We ran EAM (force field) on Cu3Au-type Pt₃Zr (+1.5% biaxial strain in the (001) plane, other dimensions held) (remark: without LO-TO splitting) and found that its maximum zone-center phonon frequency (no LO-TO splitting) is 168 cm-1. When PtV₅ in Cmmm, no. 65 is calculated with PET-OMat-S (machine-learned potential), the G_Hill is 68.88 GPa, the E_Hill is 185.3 GPa, the Voigt-Reuss-Hill Poisson ratio ν_VRH is 0.345, the polycrystalline longitudinal sound velocity is 5.662 km s⁻¹, the polycrystalline shear wave velocity is 2.752 km s⁻¹ and the Debye temperature from elastic constants is 384.9 K.